We ran r²SCAN+D3(BJ) on TiRe2S3Se3 (Cm) and found that its mean nearest-neighbour (NN) distance of rhenium for a coordination number of 6 is 2.461 Å.